formula & system & theory & remark & smallest single-jump activation barrier [eV] & E_sol at the saddle point of the easiest hop, referenced to bulk V [eV] \\
\hline
interstitial V in amorphous TiB2 & relaxed from the largest voids, mean over sites & PBEsol on r2SCAN geometries & the same calculation in r2SCAN missed its lab check; a learned potential made the glass; the glass settled further at some sites; other atoms move most in some hops; some hops don't start from their lowest state; single hops understate the barrier to diffusion & 2.30 & 1.06 \\